compound  space group  system  functional  density of states within about 0.2 eV of the Fermi level [states/eV per atom]  energy relative to the unstrained cell [meV/atom]  mean in-plane stress, positive in tension [GPa]
Ca2Cu2AsSb  P-6m2  -2.4% biaxial strain in the (10-10) plane  r2SCAN+SOC  0.117  10.23  -3.280